First-principles data

We ran AM05 on the lithium thallium bromide LiTlBr2 in No. 123 (remark: doubtful: it includes the strain energy of another functional's geometry) and found that its formation energy from the elements is -1.17 eV/atom.